Calculated properties

first transition state in the aqueous cleavage of the Si-N bond of Si(NH2)2-NH in the ring Si(NH2)2NH(SiH2NH)2 (a cluster model of silicon nitride) by OH⁻, 3 further explicit waters, etchant at 1 mol/L, associative path; at this point: Si-O forms by ωB97M-V/SMD//B3LYP-D4 => Si-N Wiberg bond order (bond to the leaving group) 0.74, intrinsic atomic orbital charge on the central Si 1.71 e, intrinsic atomic orbital charge on the leaving N -1.19 e, Si-O Wiberg bond order (forming bond) 0.16
intermediate 1 in the scission of the Si-N bond of SiCN (cluster model Si(CH3)2(NH2)-NHSiH3) by HF in an aqueous medium, 3 further explicit waters, etchant at 1 mol/L, associative path; at this point: adduct by ωB97M-V/SMD//B3LYP-D4 => Si-N Wiberg bond order (bond to the leaving group) 0.75, intrinsic atomic orbital charge on the central Si 1.62 e, intrinsic atomic orbital charge on the leaving N -1.15 e, Si-F Wiberg bond order (new bond) 0.43
third intermediate in the aqueous cleavage of the Si-N bond of Si(NH2)3-NHCH3 (a cluster model of SiCN) by H3PO4, 3 further explicit waters, etchant at 1 mol/L, associative path; at this point: adduct by ωB97M-V/SMD//B3LYP-D4 => Si-N Wiberg bond order (bond to the leaving group) 0.45, intrinsic atomic orbital charge on the central Si 1.70 e, intrinsic atomic orbital charge on the leaving N -0.61 e
second transition state in the aqueous cleavage of the Si-N bond of Si(NH2)2F-NHSiH3 (a cluster model of silicon nitride) by F⁻ with NH4⁺, 3 further explicit waters, etchant at 1 mol/L, its parts already together, associative path; at this point: H transfer by ωB97M-V/SMD//B3LYP-D4 => Si-N Wiberg bond order (bond to the leaving group) 0.57, intrinsic atomic orbital charge on the central Si 1.83 e, intrinsic atomic orbital charge on the leaving N -1.05 e
fourth transition state in the aqueous cleavage of the Si-N bond of Si(NH2)2(OH)-NHSiH3 (a cluster model of silicon nitride) by HF2⁻ with NH4⁺, 3 further explicit waters, etchant at 1 mol/L, its parts already together, associative path; at this point: H transfer by ωB97M-V/SMD//B3LYP-D4 => Si-N Wiberg bond order (bond to the leaving group) 0.52, intrinsic atomic orbital charge on the central Si 1.84 e, intrinsic atomic orbital charge on the leaving N -1.02 e
intermediate in the aqueous cleavage of the Si-N bond of Si(OH)3-N(SiH3)2 (a cluster model of silicon nitride) by acid hydrolysis with H3O⁺, 3 further explicit waters, etchant at 1 mol/L, associative path; at this point: adduct by ωB97M-V/SMD//B3LYP-D4 => Si-N Wiberg bond order (bond to the leaving group) 0.43, intrinsic atomic orbital charge on the central Si 1.85 e, intrinsic atomic orbital charge on the leaving N -1.09 e
first transition state in the aqueous cleavage of the Si-N bond of Si(OH)3-NH2 (a cluster model of silicon nitride) by OH⁻ with N(CH3)4⁺, 3 further explicit waters, etchant at 1 mol/L, its parts already together, associative path; at this point: Si-O forms by ωB97M-V/SMD//B3LYP-D4 => Si-N Wiberg bond order (bond to the leaving group) 0.75, intrinsic atomic orbital charge on the central Si 1.86 e, intrinsic atomic orbital charge on the leaving N -1.02 e, Si-O Wiberg bond order (forming bond) 0.18
second intermediate in the aqueous cleavage of the Si-N bond of Si(OSiH3)(NH2)2-NHSiH3 (a cluster model of silicon oxynitride) by H3PO4, 3 further explicit waters, etchant at 1 mol/L, associative path; at this point: adduct by ωB97M-V/SMD//B3LYP-D4 => Si-N Wiberg bond order (bond to the leaving group) 0.81, intrinsic atomic orbital charge on the central Si 1.80 e, intrinsic atomic orbital charge on the leaving N -1.18 e
second transition state in the aqueous cleavage of the Si-N bond of Si(OSiH3)(NH2)2-NHSiH3 (a cluster model of silicon oxynitride) by HF2⁻, 3 further explicit waters, etchant at 1 mol/L, associative path; at this point: H transfer by ωB97M-V/SMD//B3LYP-D4 => Si-N Wiberg bond order (bond to the leaving group) 0.51, intrinsic atomic orbital charge on the central Si 1.81 e, intrinsic atomic orbital charge on the leaving N -1.04 e
first intermediate in the aqueous cleavage of the Si-N bond of Si(NH2)(OH)2-NH2 (a cluster model of silicon nitride) by acid hydrolysis with H3O⁺, 3 further explicit waters, etchant at 1 mol/L, associative path; at this point: adduct by ωB97M-V/SMD//B3LYP-D4 => Si-N Wiberg bond order (bond to the leaving group) 0.45, intrinsic atomic orbital charge on the central Si 1.83 e, intrinsic atomic orbital charge on the leaving N -0.77 e
second transition state in the aqueous cleavage of the Si-N bond of Si(NHSiH3)3-NH2 (a cluster model of silicon nitride) by H2O2 (keeping its O-O bond), 3 further explicit waters, etchant at 1 mol/L, associative path; at this point: Si-N breaks by ωB97M-V/SMD//B3LYP-D4 => Si-N Wiberg bond order (bond to the leaving group) 0.16, intrinsic atomic orbital charge on the central Si 1.75 e, intrinsic atomic orbital charge on the leaving N -0.82 e
first transition structure in the reaction where the HF2⁻ anion cleaves the Si–N bond of Si(NH2)2F–NHSiH3 (a molecular model of silicon nitride) in water, 2 further explicit waters, etchant at 1 mol/L, associative path; at this point: Si-F forms by ωB97M-V/SMD//B3LYP-D4 => Si-N Wiberg bond order (bond to the leaving group) 0.77, intrinsic atomic orbital charge on the central Si 1.85 e, intrinsic atomic orbital charge on the leaving N -1.20 e, Si-F Wiberg bond order (forming bond) 0.12
TS1 (Si(NH2)3-NHBH2 + H3PO4, Si–N cleavage, SiBN cluster model, aq.), 3 further explicit waters, etchant at 1 mol/L, associative path; at this point: Si-O forms and H transfer by ωB97M-V/SMD//B3LYP-D4 => Si-N Wiberg bond order (bond to the leaving group) 0.75, intrinsic atomic orbital charge on the central Si 1.77 e, intrinsic atomic orbital charge on the leaving N -0.95 e, Si-O Wiberg bond order (forming bond) 0.15
the first intermediate in the aqueous cleavage of the Si-N bond of Si(OH)3-N(SiH3)2 (a cluster model of silicon nitride) by HF, 3 further explicit waters, etchant at 1 mol/L, associative path; at this point: adduct by ωB97M-V/SMD//B3LYP-D4 => Si-N Wiberg bond order (bond to the leaving group) 0.70, intrinsic atomic orbital charge on the central Si 1.86 e, intrinsic atomic orbital charge on the leaving N -1.33 e, Si-F Wiberg bond order (new bond) 0.46
third intermediate in the aqueous cleavage of the Si-N bond of Si(OH)2-NH in the ring Si(OH)2NH(SiH2NH)2 (a cluster model of silicon nitride) by H3PO4, 3 further explicit waters, etchant at 1 mol/L, associative path; at this point: adduct by ωB97M-V/SMD//B3LYP-D4 => Si-N Wiberg bond order (bond to the leaving group) 0.39, intrinsic atomic orbital charge on the central Si 1.83 e, intrinsic atomic orbital charge on the leaving N -0.95 e
fifth transition state in the aqueous cleavage of the Si-N bond of Si(NH2)3-N(CH3)SiH3 (a cluster model of SiCN) by HF with H3O⁺, 3 further explicit waters, etchant at 1 mol/L, its parts already together, associative path; at this point: H transfer by ωB97M-V/SMD//B3LYP-D4 => Si-N Wiberg bond order (bond to the leaving group) 0.46, intrinsic atomic orbital charge on the central Si 1.76 e, intrinsic atomic orbital charge on the leaving N -0.78 e